Computed values

With LAK, we obtain for SnGeBi2Sb2Te8 [C2/m] (remark: doubtful: it includes the strain energy of another functional's geometry) an excess enthalpy over a mechanical mixture of C2/m GeBiSbTe4 and C2/m SnBiSbTe4 of 3.589 meV/atom.

With PBE+D3(BJ), we obtain for sulfur at the phosphorus position in zinc-blende AlP [F-43m, #216] (1 out of 27) (remark: doubtful: it includes the strain energy of another functional's geometry) a substitution energy of -0.14 eV.